First-principles data

Task: estimate the RPA on r2SCAN's orbitals result for an extra K atom in amorphous ZrO2 (charge +1, mean over cells) (remark: not checked against measurements; a learned potential made the glass; a lower path may be missing; from 1 of 3 cells).
Answer: correction to the r2SCAN migration barrier, 10 Å from the minimum-energy site -0.02 eV